Crystal	Symmetry	Method	Result
CaCoSi2O6	C2/c	r2SCAN+U	one-dimensional rms displacement of Ca atoms at 298 K 0.086 Å; one-dimensional rms displacement of Co atoms at 298 K 0.070 Å; one-dimensional rms displacement of Si atoms at 298 K 0.062 Å; one-dimensional rms displacement of O atoms at 298 K 0.080 Å
V2O3(SeO4)2	C2/c	DFT (r2SCAN)	one-dimensional rms displacement of V atoms at 298 K 0.090 Å; one-dimensional rms displacement of Se atoms at 298 K 0.083 Å; one-dimensional rms displacement of O atoms at 298 K 0.112 Å